monoclinic arsenic triselenide, arsenic-site silver, site 4e (3 × Se, mean bond length 2.42 Å) | r2SCAN+rVV10 | shortest Ag–Se separation, defect charge -2: 2.58 Å | Ag displacement from the ideal lattice site, charge state -2: 0.14 Å